Calculated properties

Au₄Cu₃ (space group I4/mmm, #139), (100) slab, thickness t = 5.8 Å | r²SCAN | mean nearest-neighbor separation: 2.528 angstrom | film thickness (nucleus to nucleus): 4.471 angstrom | closest atom–atom distance: 2.416 angstrom
TiNb₃C₂P₂ (space group P3m1, #156), (112̄0) slab, thickness t = 4.9 Å | r²SCAN | mean nearest-neighbor separation: 2.215 angstrom | film thickness (nucleus to nucleus): 3.807 angstrom | closest atom–atom distance: 2.083 angstrom
Ag₂AlTe₃ (space group Cc, #9), neutral missing tellurium atom (site 3 of 3), 36-atom simulation cell | GGA-PBEsol | mean outward relaxation of the nearest neighbours around the defect: 0.970 angstrom | maximum host-atom displacement: 1.586 angstrom
RuRh4 (space group I4/m), (001) surface, 3.8 Å film | GGA-PBEsol | WF: 5.3 eV
Zr₄RuAlC₂ (space group P6̄m2, #187), (112̄0) slab, thickness t = 4.9 Å | LDA | WF: 3.3 eV
Ta₂WGe₆ (space group C222, #21), (001) slab, thickness t = 13.4 Å | SCAN+rVV10 | calculated band-gap energy: 0.0 eV
B4P3As (space group P3m1), neutral B vacancy (site 3 of 4), 32-atom cell | r²SCAN | calculated E_gap (HOMO-LUMO): 0.000 eV
SrNbIr₂Al (space group I4̄m2, #119), neutral aluminum antisite on the niobium site, 25-atom host supercell, chemical potentials taken from the elemental phases | PET-OMat-S (machine-learned potential) | formation energy E_f: -0.6 eV
Ca₃Al₂Si₂ (space group C2/m, #12), indium replacing aluminum, site fraction 1/10 | r²SCAN | a-axis length: 6.122 angstrom | unit-cell edge length b: 18.54 angstrom | unit cell dimension c: 4.095 angstrom | ⟨d_NN⟩ (dopant site, 3-fold coordination): 2.605 angstrom | volumetric strain based on volume per atom: 0.836 %
Ba₂Mg₄Sn₃Sb (space group P4̄m2, #115), bismuth replacing antimony, site fraction 1/4 | LDA (remark: doubtful) | density of states N(E) averaged over approximately E_F ± 0.4 eV: 0.249 states/eV per atom
CsGeBiBr6 (space group P312) | GGA-PBEsol | atomic volume: 41 A^3/atom
In₅N₃P₂ (space group R3m, #160), neutral missing phosphorus atom (site 1 of 2), 30-atom host supercell, chemical potentials taken from the elemental phases | r²SCAN | formation energy E_f: 0.7 eV
Pt₄SSe₄Te₃ (space group Cm, #8), neutral missing platinum atom (next to 5 Se and 1 Te), 24-atom simulation cell | r²SCAN+rVV10 | mean outward relaxation of the nearest neighbours around the defect: 0.002 angstrom | maximum host-atom displacement: 0.476 angstrom
MgZnGaPN₄ (space group Pc, #7) | GGA-PBEsol | calculated band-gap energy: 2.4 eV
Ti₆CoS₂ (space group P31m, #157), neutral missing sulfur atom, 27-atom simulation cell | GGA-PBEsol | density of states N(E) averaged over approximately E_F ± 0.4 eV: 0.937 states/eV per atom
Y8PtSe3S4 (space group R-3m), neutral Se vacancy, 32-atom cell | r²SCAN+SOC | density of states N(E) averaged over approximately E_F ± 0.4 eV: 0.473 states/eV per atom